| Compound | Space group | Method | Electron effective mass [mₑ] |
|---|---|---|---|
| C24H22N4O6 | P-1 | r²SCAN+rVV10 | 4.40 |
| NpGaBa2O6 | Fm-3m | r²SCAN | 1.70 |
| Na2RbAsS4 | I-42m | r²SCAN+rVV10 | 0.80 |
| NpPb2Cs2S6 | C2/m | r²SCAN+rVV10 | 6.60 |
| In2TeO6 | P321 | r²SCAN | 0.25 |
| In2Ba3O5Se | P4/mmm | r²SCAN | 0.23 |
| C9H8Cl2O | P21/c | r²SCAN+rVV10 | 2.50 |
| AlInCu2S4 | I-4 | r²SCAN | 0.22 |